Relaxed structures from a DFT study of an O vacancy near the interface of amorphous Al2O3 on ZnO(11-20)

They can include metastable forms and reference structures, such as a clean host or a free molecule. Learned potentials proposed many of the starting structures, and made any amorphous part.

A periodic cell (Al50O138Zn64, charge +2), relaxed in r2SCAN:
252
Lattice="11.2082 0 0 0 10.4233 0 0 0 24.4161" pbc="T T T"
Zn 7.543 2.64 0.253
O 7.553 4.605 0.517
O 3.884 7.151 0.521
O 9.573 1.722 0.57
Zn 3.762 5.148 0.63
O 7.494 10.066 0.629
Zn 1.791 2.585 0.747
O 1.782 4.604 0.706
O 3.725 2.077 0.828
Zn 1.952 7.927 0.78
O 1.93 9.825 0.775
Zn 9.454 10.205 0.777
Zn 3.68 0.071 0.947
Zn 7.547 7.985 0.904
O 9.359 7.243 0.99
Zn 9.252 5.212 1.084
Zn 6.621 5.165 2.147
O 6.694 2.108 2.169
Zn 6.654 0.156 2.344
Zn 10.313 2.492 2.266
O 4.71 4.639 2.257
Zn 4.774 7.794 2.28
O 4.827 9.785 2.329
O 0.999 1.96 2.369
Zn 4.836 2.674 2.384
O 10.388 4.482 2.428
O 1.093 7.154 2.406
O 6.617 7.154 2.369
O 10.367 9.759 2.429
Zn 1.012 10.395 2.365
Zn 1.01 5.197 2.481
Zn 10.46 7.811 2.529
O 7.556 4.595 3.842
O 9.438 1.948 3.93
O 3.882 1.95 3.931
Zn 7.584 2.623 3.852
Zn 3.871 5.213 3.949
O 3.876 7.186 3.915
O 7.575 9.768 3.882
Zn 2.006 2.557 3.965
O 2.018 4.536 3.991
O 9.449 7.127 4.048
Zn 2.018 7.814 4.023
Zn 7.584 7.779 3.969
O 2.007 9.782 3.968
Zn 3.875 10.39 3.972
Zn 9.43 10.401 4.03
Zn 9.427 5.152 4.054
O 6.696 1.944 5.492
Zn 10.42 2.549 5.538
Zn 4.829 2.572 5.549
O 4.813 4.549 5.539
Zn 6.681 5.176 5.51
Zn 6.689 10.387 5.54
O 1.081 1.933 5.58
O 10.43 4.523 5.604
Zn 1.084 5.159 5.623
O 1.088 7.137 5.617
O 6.679 7.148 5.591
Zn 4.82 7.779 5.555
Zn 10.427 7.767 5.631
O 10.422 9.742 5.587
O 4.828 9.753 5.553
Zn 1.075 10.38 5.593
Zn 7.649 2.544 7.112
O 7.64 4.52 7.106
O 7.646 9.732 7.126
O 3.911 1.927 7.16
O 9.513 1.912 7.171
Zn 2.043 2.552 7.182
O 2.042 4.527 7.218
Zn 9.509 5.133 7.241
Zn 3.905 5.161 7.179
O 3.91 7.136 7.181
O 9.502 7.109 7.228
Zn 2.045 7.76 7.225
Zn 7.642 7.756 7.193
O 2.042 9.735 7.177
Zn 3.903 10.372 7.173
Zn 9.506 10.359 7.219
Zn 4.892 2.555 8.742
Zn 6.727 5.143 8.728
O 1.143 1.922 8.826
O 6.75 1.905 8.756
Zn 10.473 2.517 8.768
O 4.855 4.532 8.793
O 10.473 4.49 8.838
O 6.729 7.116 8.833
Zn 10.488 7.738 8.796
Zn 4.867 7.76 8.783
O 4.866 9.733 8.762
O 10.48 9.712 8.802
Zn 6.732 10.349 8.755
Zn 1.125 10.365 8.795
Zn 1.128 5.127 8.856
O 1.145 7.108 8.864
Zn 7.717 2.52 10.338
O 7.694 4.494 10.3
O 7.702 9.674 10.316
O 9.568 1.828 10.396
O 4 1.937 10.374
Zn 2.141 2.565 10.386
Zn 3.948 5.15 10.417
O 3.981 7.128 10.434
O 9.58 7.071 10.402
Zn 2.114 7.745 10.434
Zn 7.714 7.707 10.411
O 2.088 9.71 10.365
Zn 3.939 10.374 10.367
O 2.073 4.546 10.488
Zn 9.569 5.082 10.49
Zn 9.571 10.257 10.457
Zn 10.613 2.382 11.924
O 6.818 1.846 12.039
Zn 4.923 2.509 12.016
Zn 6.857 5.109 11.973
Zn 10.51 7.609 12.042
Zn 4.912 7.779 12.046
O 4.948 9.774 11.961
Zn 6.838 10.248 12.002
O 1.293 1.834 12.057
O 10.569 4.342 12.089
O 4.952 4.526 12.068
O 10.573 9.623 12.077
Zn 1.246 10.264 12.066
Zn 1.196 5.111 12.213
O 6.757 7.097 12.201
O 1.259 7.16 12.238
O 8.03 4.134 13.126
O 9.23 6.488 13.12
O 8.106 9.325 13.145
O 2.675 9.462 13.206
O 3.738 1.669 13.342
O 9.332 1.516 13.417
Al 7.789 2.451 13.422
O 2.52 4.225 13.414
O 3.818 6.806 13.424
Al 7.917 7.599 13.495
Al 2.353 7.784 13.549
Al 4.163 10.383 13.546
Al 2.163 2.455 13.557
Al 9.682 4.832 13.636
Al 4.086 5.04 13.57
Al 9.706 9.991 13.702
O 0.677 2.886 14.42
O 0.198 5.553 14.414
O 11.176 0.32 14.488
O 5.519 10.037 14.547
O 10.056 8.377 14.569
Al 10.46 1.975 14.827
O 6.908 2.008 14.883
O 4.947 4.282 14.903
O 9.535 3.669 15.053
Al 11.198 7.133 15.112
O 1.449 8.148 15.07
O 7.629 7.437 15.275
Al 6.838 0.271 15.414
Al 1.288 4.363 15.404
Al 1.11 9.923 15.544
O 8.604 10.176 15.613
O 2.522 0.459 15.673
O 2.74 5.654 15.832
Al 6.231 3.264 15.977
O 2.486 3.124 16.07
Al 9.011 8.28 16.051
Al 3.827 4.213 16.332
O 6.949 4.905 16.292
Al 6.516 6.617 16.402
O 5.144 7.751 16.375
O 10.116 1.802 16.606
O 10.357 7.057 16.669
Al 9.831 3.552 16.792
Al 3.184 1.586 16.884
O 4.753 2.716 16.943
O 0.207 4.419 16.88
Al 3.634 6.803 16.911
O 11.137 9.709 16.975
O 6.412 0.15 17.122
Al 9.542 0.197 17.185
O 7.444 2.82 17.411
O 4.571 5.407 17.548
Al 5.055 9.204 17.61
O 8.809 8.854 17.74
O 1.333 7.005 17.838
O 3.938 0.114 17.865
Al 7.444 4.693 18.002
Al 11.161 5.788 18.053
O 7.237 6.612 18.057
Al 0.004 8.304 18.054
O 9.26 4.57 18.207
Al 7.084 1.331 18.282
O 3.728 7.966 18.273
O 2.105 1.6 18.445
O 8.754 0.707 18.768
O 2.768 4.179 18.915
Al 7.638 8.126 18.881
Al 2.716 0.083 19.132
Al 4.489 4.533 19.097
O 6.125 9.092 19.128
Al 1.338 3.041 19.155
O 10.417 7.157 19.179
Al 2.282 7.702 19.153
O 1.425 9.244 19.209
O 6.253 4.21 19.276
O 10.848 2.42 19.482
O 0.419 4.739 19.482
Al 9.984 4.043 19.846
O 6.301 1.495 19.947
Al 9.565 1.46 20.157
O 8.585 2.911 20.294
Al 5.673 10.258 20.423
O 2.206 6.681 20.493
Al 6.906 3.185 20.582
O 8.107 7.837 20.551
O 3.853 10.24 20.607
Al 2.278 4.831 20.679
O 4.162 4.756 20.838
Al 9.702 7.027 20.789
O 1.787 3.038 20.915
O 9.502 5.273 21.048
O 11.057 7.971 21.663
O 10.037 0.813 21.799
O 6.566 9.675 21.844
O 6.859 4.404 21.89
O 1.386 0.111 22.043
Al 1.572 7.155 22.111
Al 7.07 7.831 22.137
Al 1.7 1.916 22.194
Al 5.256 5.1 22.159
O 5.444 6.856 22.168
Al 11.002 9.733 22.247
O 1.671 5.321 22.335
Al 3.163 10.083 22.325
Al 8.637 4.9 22.638
O 2.914 8.264 22.56
O 3.346 1.536 22.683
O 8.551 6.886 22.773
O 8.85 3.174 22.951
Al 10.087 2.078 23.323
Al 4.559 7.915 23.439
O 0.616 2.491 23.466
O 4.57 4.17 23.522
O 6.114 1.582 23.629
O 4.492 9.794 23.6
Al 6.318 10.173 23.62
Al 4.539 2.392 23.679
O 10.219 5.311 23.721
O 10.182 9.195 23.694
Al 0.77 5.205 23.8
Al 10.099 7.358 23.767
O 6.382 8.251 23.824
O 0.765 7.057 23.876

A periodic cell (Al50O138Zn64, charge +2), relaxed in r2SCAN:
252
Lattice="11.2082 0 0 0 10.4233 0 0 0 24.4161" pbc="T T T"
O 7.773 4.674 0.081
Zn 7.648 2.485 0.29
O 7.659 10.187 0.526
O 3.962 7.203 0.556
Zn 9.646 0.106 0.674
Zn 3.903 5.208 0.667
O 1.987 4.669 0.831
O 9.536 7.374 0.826
Zn 2.029 7.975 0.793
Zn 7.722 8.121 0.816
O 2.035 9.865 0.819
O 3.849 2.079 0.852
O 9.657 2.065 0.885
Zn 1.96 2.627 0.851
Zn 9.392 5.386 0.95
Zn 3.792 0.079 0.951
Zn 6.792 5.224 2.04
O 6.812 2.168 2.144
O 4.916 4.68 2.244
O 6.792 7.196 2.248
Zn 6.79 0.194 2.28
Zn 4.924 7.832 2.263
O 4.972 9.822 2.321
Zn 1.091 0.053 2.376
Zn 4.947 2.71 2.389
O 10.431 4.689 2.45
O 1.168 7.243 2.424
O 10.429 9.872 2.358
O 1.108 2.043 2.461
Zn 10.473 2.707 2.54
Zn 1.093 5.294 2.535
Zn 10.539 7.92 2.466
O 7.651 4.652 3.752
O 7.662 9.828 3.844
Zn 3.971 0.006 3.944
O 3.99 1.991 3.924
Zn 7.673 2.674 3.858
Zn 3.989 5.257 3.918
O 3.984 7.229 3.873
Zn 7.662 7.844 3.92
Zn 9.525 0.034 4.002
Zn 2.13 2.619 4.039
O 2.131 4.599 4.011
O 9.534 7.242 3.998
Zn 2.122 7.875 4.026
O 2.097 9.842 3.974
O 9.505 2.006 4.052
Zn 9.495 5.276 4.081
Zn 6.76 0 5.507
O 6.762 1.982 5.47
O 4.894 4.582 5.521
Zn 6.758 5.206 5.455
O 6.754 7.178 5.523
Zn 4.892 7.809 5.546
O 4.901 9.781 5.532
Zn 1.142 0.002 5.593
O 1.149 1.978 5.606
Zn 4.902 2.605 5.565
Zn 10.497 2.606 5.639
O 10.496 4.585 5.608
Zn 1.158 5.212 5.629
O 1.159 7.186 5.597
Zn 10.5 7.822 5.619
O 10.487 9.794 5.578
O 3.956 1.942 7.144
Zn 7.692 2.564 7.112
O 7.688 4.544 7.064
O 3.957 7.153 7.146
O 7.689 9.747 7.097
Zn 3.944 10.386 7.139
O 9.547 1.928 7.209
Zn 2.095 2.575 7.222
O 2.095 4.55 7.218
Zn 3.958 5.179 7.157
Zn 9.553 5.165 7.25
O 9.549 7.139 7.194
Zn 2.091 7.783 7.233
Zn 7.684 7.772 7.161
O 2.083 9.757 7.181
Zn 9.548 10.375 7.218
O 6.766 1.902 8.728
Zn 4.915 2.554 8.748
Zn 6.761 5.138 8.701
O 4.891 9.725 8.724
Zn 6.757 10.343 8.728
O 1.159 1.918 8.823
Zn 10.492 2.52 8.816
O 4.888 4.529 8.772
O 10.491 4.496 8.844
Zn 1.145 5.136 8.843
O 1.163 7.115 8.844
O 6.755 7.112 8.783
Zn 10.503 7.74 8.802
Zn 4.889 7.753 8.778
O 10.487 9.713 8.814
Zn 1.13 10.361 8.794
Zn 7.717 2.491 10.33
O 7.71 4.468 10.276
O 7.701 9.658 10.293
Zn 3.913 10.36 10.295
O 9.561 1.798 10.402
O 3.99 1.923 10.355
Zn 2.128 2.552 10.402
Zn 3.947 5.118 10.387
O 3.971 7.096 10.399
O 9.584 7.059 10.394
Zn 2.104 7.72 10.45
Zn 7.716 7.693 10.386
O 2.071 9.686 10.366
O 2.069 4.531 10.466
Zn 9.577 5.071 10.506
Zn 9.573 10.224 10.489
Zn 6.859 5.064 11.949
O 4.906 9.721 11.866
O 1.248 1.785 12.038
O 6.797 1.805 12.01
Zn 10.57 2.347 11.954
Zn 4.899 2.463 12.018
O 4.956 4.484 12.037
Zn 4.872 7.727 12.033
Zn 6.805 10.197 11.98
O 10.547 4.31 12.106
O 6.724 7.05 12.143
Zn 10.486 7.581 12.072
O 10.554 9.585 12.122
Zn 1.216 10.212 12.077
Zn 1.166 5.077 12.202
O 1.232 7.117 12.238
O 8.011 4.094 13.13
O 9.203 6.447 13.109
O 8.102 9.255 13.08
O 2.638 9.395 13.213
O 3.683 1.6 13.324
O 2.51 4.153 13.305
O 9.309 1.492 13.42
Al 7.761 2.409 13.404
O 3.772 6.751 13.419
Al 7.872 7.547 13.444
Al 4.134 10.314 13.439
Al 2.115 2.422 13.513
Al 4.043 4.983 13.508
Al 2.293 7.726 13.584
Al 9.661 4.799 13.671
Al 9.647 9.928 13.77
O 0.657 2.843 14.428
O 5.512 9.936 14.384
O 0.163 5.493 14.456
O 11.114 0.26 14.554
O 10.02 8.31 14.649
Al 10.426 1.941 14.843
O 6.81 1.961 14.819
O 4.828 4.208 14.871
O 9.512 3.639 15.094
O 1.395 8.081 15.12
Al 11.145 7.046 15.223
O 7.532 7.389 15.196
Al 6.76 0.206 15.311
Al 1.161 4.297 15.517
O 8.515 10.156 15.506
Al 1.007 9.843 15.643
O 2.405 0.383 15.806
O 2.62 5.596 15.845
Al 6.133 3.227 15.905
Al 8.931 8.076 16.076
O 2.371 3.081 16.17
O 6.841 4.871 16.196
Al 3.735 4.147 16.313
Al 6.426 6.578 16.307
O 5.056 7.711 16.29
O 10.055 1.738 16.593
O 10.104 6.784 16.636
Al 3.6 6.746 16.814
O 4.673 2.653 16.918
Al 9.75 3.478 16.862
O 6.225 0.091 16.982
Al 3.079 1.541 16.961
O 0.122 4.354 17.009
Al 9.395 0.118 17.073
O 11.004 9.62 17.074
O 7.324 2.816 17.331
O 4.482 5.347 17.509
Al 4.939 9.176 17.551
O 8.62 8.794 17.662
Al 7.317 4.668 17.928
O 1.044 7.068 17.929
O 3.853 0.087 17.954
O 7.109 6.55 17.962
Al 6.888 1.295 18.112
Al 10.897 5.824 18.103
O 3.591 7.907 18.15
O 9.116 4.556 18.252
Al 11.138 8.454 18.409
O 8.533 0.726 18.515
O 2.051 1.625 18.565
Al 7.521 8.023 18.838
O 2.629 4.241 18.959
O 6.021 9.028 19.048
Al 4.378 4.531 19.083
Al 2.208 7.641 19.109
Al 2.652 0.102 19.243
Al 1.192 3.103 19.159
O 6.142 4.173 19.227
O 10.707 2.483 19.348
O 10.177 7.238 19.319
O 1.397 9.219 19.322
O 0.216 4.826 19.589
O 6.156 1.429 19.802
Al 9.47 1.35 19.865
Al 9.825 4.023 19.93
O 8.478 2.79 20.282
Al 5.627 10.194 20.346
Al 6.776 3.036 20.433
O 2.2 6.688 20.501
O 7.83 7.584 20.498
O 3.842 10.196 20.632
Al 2.217 4.848 20.722
O 10.011 0.048 20.809
O 4.103 4.749 20.832
O 1.62 3.102 20.964
Al 9.495 6.987 20.976
O 9.274 5.17 21.277
O 11.139 7.931 21.776
O 6.552 9.686 21.778
O 1.45 0.187 21.929
O 6.688 4.113 21.86
Al 11.067 9.79 21.945
Al 5.2 5.062 22.143
Al 1.61 7.176 22.127
Al 7.087 7.887 22.123
Al 1.741 1.948 22.222
O 5.495 6.799 22.259
Al 3.189 10.112 22.338
O 1.805 5.376 22.43
O 2.935 8.283 22.616
O 3.411 1.579 22.652
Al 8.297 4.392 22.665
O 8.796 7.366 22.69
O 8.934 2.781 22.915
Al 4.61 7.939 23.457
O 6.158 1.6 23.626
O 0.818 2.374 23.645
O 4.579 4.183 23.552
Al 10.275 7.827 23.638
O 10.436 9.596 23.598
O 4.542 9.824 23.587
Al 6.378 10.218 23.554
Al 4.592 2.408 23.675
O 6.438 8.322 23.817
Al 10.356 2.859 23.888
Al 0.975 5.259 23.933
O 10.579 4.616 23.985
O 0.737 7.049 23.953

A periodic cell (Al50O138Zn64, charge +1, net moment 1 μB), relaxed in r2SCAN:
252
Lattice="11.2082 0 0 0 10.4233 0 0 0 24.4161" pbc="T T T"
O 7.773 4.619 0.066
Zn 7.652 2.448 0.313
O 7.669 10.163 0.525
Zn 9.665 0.073 0.638
O 3.954 7.179 0.551
Zn 3.904 5.189 0.674
O 1.987 4.661 0.819
O 9.535 7.341 0.827
Zn 2.019 7.953 0.778
Zn 7.73 8.104 0.84
O 2.037 9.844 0.803
O 9.653 2.035 0.88
O 3.861 2.06 0.875
Zn 1.977 2.626 0.88
Zn 9.379 5.356 0.947
Zn 3.791 0.058 0.956
Zn 6.786 5.201 2.064
O 6.813 2.139 2.15
O 4.913 4.656 2.247
Zn 6.793 0.168 2.281
O 6.785 7.169 2.252
Zn 4.918 7.81 2.26
O 4.975 9.797 2.317
O 10.431 9.849 2.336
Zn 1.093 0.029 2.362
Zn 4.954 2.688 2.413
O 10.429 4.658 2.439
O 1.166 7.222 2.41
O 1.107 2.017 2.466
Zn 10.473 2.679 2.538
Zn 1.086 5.274 2.527
Zn 10.539 7.898 2.46
O 7.652 4.624 3.759
O 7.665 9.8 3.84
O 3.985 1.965 3.934
Zn 7.673 2.649 3.864
Zn 3.982 5.236 3.919
O 3.978 7.206 3.869
Zn 7.659 7.818 3.92
Zn 3.971 10.405 3.94
Zn 9.527 0.008 3.979
O 9.503 1.977 4.046
Zn 2.127 2.597 4.043
O 2.126 4.576 4.002
O 9.531 7.217 3.987
Zn 2.118 7.852 4.014
O 2.098 9.819 3.96
Zn 9.497 5.251 4.071
O 6.755 1.959 5.471
O 4.889 4.562 5.524
Zn 6.754 5.184 5.452
O 6.745 7.155 5.519
Zn 4.884 7.787 5.538
O 4.9 9.758 5.531
Zn 6.757 10.402 5.493
O 1.144 1.955 5.608
Zn 4.898 2.587 5.568
Zn 10.494 2.587 5.626
O 10.496 4.563 5.602
Zn 1.156 5.191 5.618
O 1.155 7.164 5.588
Zn 10.497 7.8 5.601
O 10.49 9.771 5.558
Zn 1.143 10.404 5.574
Zn 7.685 2.551 7.102
O 7.683 4.529 7.069
O 3.949 7.139 7.147
Zn 7.677 7.759 7.144
O 7.687 9.733 7.089
Zn 3.943 10.372 7.129
O 3.949 1.927 7.151
O 9.539 1.913 7.2
Zn 2.09 2.563 7.212
O 2.09 4.536 7.218
Zn 3.953 5.167 7.15
Zn 9.548 5.152 7.229
O 9.541 7.125 7.182
Zn 2.085 7.769 7.214
O 2.083 9.741 7.17
Zn 9.546 10.363 7.179
O 6.757 1.899 8.729
Zn 4.907 2.554 8.74
Zn 6.747 5.136 8.683
O 4.885 9.722 8.729
Zn 6.748 10.344 8.698
O 1.149 1.915 8.825
Zn 10.487 2.522 8.788
O 4.877 4.528 8.78
O 10.486 4.494 8.837
Zn 1.14 5.134 8.829
O 1.155 7.111 8.84
O 6.74 7.108 8.772
Zn 10.5 7.737 8.771
Zn 4.877 7.751 8.767
O 10.489 9.709 8.783
Zn 1.131 10.36 8.765
Zn 7.702 2.513 10.313
O 7.69 4.486 10.279
O 7.691 9.664 10.278
Zn 3.913 10.371 10.287
O 9.546 1.815 10.39
O 3.983 1.931 10.361
Zn 2.127 2.563 10.381
Zn 3.939 5.134 10.381
O 3.965 7.11 10.409
O 9.569 7.069 10.373
Zn 2.099 7.73 10.427
Zn 7.7 7.699 10.354
O 2.072 9.694 10.351
Zn 9.558 10.248 10.416
O 2.061 4.54 10.471
Zn 9.56 5.081 10.472
Zn 10.576 2.378 11.907
Zn 6.841 5.093 11.94
O 4.89 9.751 11.888
Zn 6.785 10.229 11.931
O 1.245 1.811 12.041
O 6.778 1.826 12.003
Zn 4.883 2.489 12.011
Zn 10.479 7.587 12.023
Zn 4.857 7.754 12.035
Zn 1.223 10.24 12.037
O 10.53 4.33 12.095
O 4.937 4.51 12.052
O 6.712 7.086 12.137
O 10.55 9.611 12.056
Zn 1.155 5.094 12.177
O 1.213 7.132 12.232
O 7.983 4.103 13.124
O 9.174 6.463 13.092
O 8.054 9.332 13.103
O 2.611 9.423 13.212
O 3.672 1.632 13.338
O 2.486 4.197 13.337
O 9.292 1.495 13.411
Al 7.739 2.415 13.394
O 3.752 6.783 13.434
Al 7.863 7.595 13.42
Al 2.106 2.455 13.517
Al 4.03 5.016 13.52
Al 4.106 10.339 13.452
Al 9.631 4.812 13.642
Al 2.268 7.753 13.574
Al 9.672 9.978 13.646
O 0.639 2.881 14.412
O 5.44 9.936 14.445
O 11.089 0.279 14.545
O 0.108 5.52 14.454
O 9.942 8.369 14.53
O 6.801 1.948 14.818
Al 10.424 1.967 14.811
O 4.819 4.24 14.884
O 9.486 3.647 15.066
Al 11.051 7.102 15.131
O 1.32 8.1 15.078
O 7.47 7.43 15.175
Al 6.708 0.205 15.338
Al 1.161 4.343 15.494
Al 0.981 9.847 15.646
O 8.467 10.129 15.623
O 2.376 0.385 15.814
Al 6.113 3.216 15.905
O 2.6 5.607 15.868
Al 8.818 8.279 15.962
O 2.342 3.09 16.16
O 6.863 4.847 16.199
Al 3.714 4.141 16.32
Al 6.428 6.551 16.316
O 5.055 7.68 16.357
O 10.094 1.792 16.576
O 10.026 6.974 16.57
Al 9.742 3.52 16.821
O 4.65 2.64 16.888
Al 3.582 6.731 16.859
O 6.223 0.046 17.016
Al 3.064 1.533 16.968
O 0.089 4.416 16.972
O 10.958 9.591 17.034
Al 9.473 0.214 17.08
O 7.293 2.776 17.325
O 4.473 5.326 17.523
Al 4.89 9.143 17.583
O 8.708 8.701 17.764
Al 7.315 4.618 17.942
O 0.881 7.084 17.928
O 3.87 0.096 17.963
O 7.098 6.5 17.977
Al 10.524 8.096 17.979
Al 6.896 1.255 18.123
O 3.444 7.925 18.122
Al 11.004 5.672 18.249
O 9.12 4.465 18.27
O 8.558 0.706 18.504
O 2.082 1.617 18.568
Al 7.484 7.95 18.882
O 2.626 4.195 18.971
Al 4.368 4.52 19.098
Al 2.002 7.769 19.094
O 6.001 8.971 19.067
O 6.128 4.127 19.231
Al 2.702 0.109 19.289
Al 1.227 3.004 19.266
O 10.045 6.954 19.287
O 10.732 2.387 19.446
O 1.473 9.339 19.529
O 0.253 4.687 19.664
O 6.178 1.381 19.806
Al 9.455 1.278 19.915
Al 9.813 3.924 19.972
O 8.457 2.726 20.278
Al 6.763 2.992 20.444
O 2.116 6.669 20.418
Al 5.654 10.158 20.377
O 7.819 7.539 20.531
Al 2.22 4.845 20.716
O 3.901 10.239 20.678
O 4.103 4.773 20.833
O 9.909 10.413 20.896
O 1.694 3.058 21.02
Al 9.472 6.894 20.995
O 9.264 5.087 21.288
O 11.098 7.859 21.735
O 6.582 9.647 21.798
O 6.678 4.07 21.862
Al 11.079 9.729 21.907
O 1.441 0.166 22.011
Al 1.605 7.161 22.071
Al 5.2 5.036 22.156
Al 7.094 7.845 22.162
Al 1.753 1.91 22.287
O 5.506 6.767 22.275
Al 3.19 10.084 22.35
O 1.815 5.373 22.411
O 2.944 8.246 22.584
O 3.419 1.546 22.701
Al 8.289 4.338 22.682
O 8.785 7.277 22.71
O 8.958 2.738 22.896
Al 4.607 7.911 23.459
O 6.165 1.57 23.631
O 4.578 4.156 23.557
Al 10.269 7.779 23.633
O 10.447 9.535 23.578
O 4.546 9.786 23.592
Al 6.383 10.185 23.568
O 0.826 2.378 23.683
Al 4.603 2.383 23.7
O 6.439 8.29 23.838
Al 10.359 2.844 23.896
Al 0.979 5.245 23.916
O 0.736 7.032 23.929
O 10.578 4.604 23.973
